Calculated properties

Q: What does r2SCAN-D4//ωB97X-D3(BJ) give for gaseous IO⁺ (triplet, cation of: iodine monoxide) (remark: the singlet is spin-contaminated, so the true gap is probably about twice this)?
A: The electronic energy of the singlet relative to the triplet is 0.36 eV.

Q: What does r2SCAN + T-matrix and Boltzmann transport give for substitutional arsenic on the indium site in indium monophosphide (charge-neutral) (remark: this method missed its lab check)?
A: The lattice thermal conductivity at 300 K (1e17 defects/cm³) is 62.6 W/(m K), the lattice thermal conductivity at 300 K (1e18 defects/cm³) is 54.0 W/(m K), the lattice thermal conductivity at 300 K (1e19 defects/cm³) is 35.1 W/(m K), the lattice thermal conductivity at 300 K (1e20 defects/cm³) is 16.5 W/(m K) and the lattice thermal conductivity at 300 K (1e21 defects/cm³) is 5.62 W/(m K).